Simulation summary

[DFT-r2SCAN] Pb2CdO3 (I4/mmm): density = 9.239 g/cc, average nearest-neighbor distance = 2.282 Å, cell length a = 3.559 Å, c = 16.31 Å, average Pb-site bond length (6 nearest neighbors) = 2.670 Å
[BEEF-vdW] Nb2MoNi (Fm-3m): bulk modulus K = 194 GPa